CHC(CF3)O* + O* → CC(CF3)O* + OH* step on the (100) surface of Ir / r2SCAN+rVV10//rev-vdW-DF2 (remark: the same calculation in rev-vdW-DF2 missed its lab check) / activation barrier from reactants adsorbed at infinite separation: 0.71 eV
the reaction Rh(hfac)(CO)2* + O* → Rh(CO)2* + CF3C(O)2CHC(CF3)O* on Rh(211) precovered with 5.6 O per nm², 1.78 nm² cell, hfac: hexafluoroacetylacetonate / RPBE//rev-vdW-DF2 (remark: the layer rearranges into a higher form than its reference, and a lower one may exist; the barrier may be too low, as DFT didn't follow the whole path; DFT didn't follow the whole path) / activation barrier from reactants adsorbed at infinite separation: 1.83 eV
reaction HfNCl* + H* → HfN* + HCl* on Hf/N-terminated HfN(100) / optB88-vdW//rev-vdW-DF2 (remark: the same calculation in rev-vdW-DF2 missed its lab check; freeing the products takes more than this barrier; the path's real top is probably higher; only an estimate, as no saddle converged; a reactant or product has no intact minimum) / activation barrier from reactants adsorbed at infinite separation: 3.03 eV
step BH3* + Cl* → BH2* + HCl* on Mo(321) with a preadsorbed Cl coverage of 7.2 nm⁻², 1.11 nm² cell / optB88-vdW//rev-vdW-DF2 (remark: the same calculation in rev-vdW-DF2 missed its lab check on clean surfaces' barriers; the layer rearranges into a higher form than its reference, and a lower one may exist) / activation barrier from reactants adsorbed at infinite separation: 2.23 eV / Ea of the reverse step, with the products adsorbed apart as the reference: 0.76 eV
the reaction Ru(MeCp)2* + H* → Ru(MeCp)* + MeCpH* on Ru(0001) precovered with 10.1 H per nm², 1.59 nm² cell, MeCpH: 1-methylcyclopentadiene / rev-vdW-DF2 (remark: this method missed its lab check on clean surfaces' barriers; the search may have missed a lower arrangement of the layer; the path may rise further; only an estimate, as no saddle converged) / activation barrier from reactants adsorbed at infinite separation: 1.17 eV
reaction Ni(tmeda)Cl2* + Al* → Ni(tmeda)Cl* + AlCl* on Al-terminated NiAl(100), tmeda: tetramethylethylenediamine / RPBE//rev-vdW-DF2 (remark: the barrier may be too low, as DFT didn't follow the whole path; the barrier may be far too high, as the path may not begin at the reactant's lowest pose) / activation barrier from reactants adsorbed at infinite separation: 0.73 eV
reaction H2* + Cl* → HCl* + H* on Si-terminated tetragonal MoSi2(112) precovered with 8.1 Cl per nm², 1.24 nm² cell / r2SCAN+rVV10//rev-vdW-DF2 (remark: the same calculation in rev-vdW-DF2 missed its lab check on clean surfaces' barriers; the surface itself rearranges; the layer rearranges into a lower form than its reference; the layer has a lower arrangement that the search missed; may include a further rebuilding of the surface) / activation barrier from reactants adsorbed at infinite separation: 1.23 eV / Ea of the reverse step, with the products adsorbed apart as the reference: 1.34 eV
surface reaction Al(CH3CH(CH2)CH3)2(ads) + RuF5(ads) → Al(CH3CH(CH2)CH3)2F(ads) + RuF4(ads) on Al-terminated RuAl(100) / RPBE//rev-vdW-DF2 (remark: a lower minimum lies just before the saddle; only an estimate, as no saddle converged) / activation barrier from reactants adsorbed at infinite separation: 0.22 eV